Crystal	Space group	Theory	Remark	Energy relative to the composition-weighted average of Y<sub>3</sub>CuZn<sub>2</sub> and Y<sub>3</sub>CuAg<sub>2</sub> in their P4/mmm forms [meV/atom]
Y<sub>3</sub>CuZnAg	I4/mmm	vdW-DF3-opt1	doubtful: the k-mesh, or the interpolation on it, may be too coarse	5.228